Simulation summary

According to PBE0-D3(BJ), the gas-phase reaction SiF2I2 → SiF2 + I2 (remark: not checked against measurements) has a heat of reaction, ΔH, at 298 K of 287.8 kJ/mol and a ΔS_rxn (298 K, 1 bar) of 154 J/(mol K). According to RPBE//r2SCAN+rVV10, the reaction H2O(g) → O(surface) + H2(g) on O adsorbed on clean diamond C(100)-2×1 with unbuckled dimers, 23.7 atoms/nm² (surface unit cell of 1.01 nm²) (remark: r2SCAN+rVV10 missed its lab check on metals; a rebuilt layer, which a real surface needn't reach; r2SCAN+rVV10's magnetism here may be an artefact) has a mean reaction energy between zero coverage and this coverage of 0.26 eV.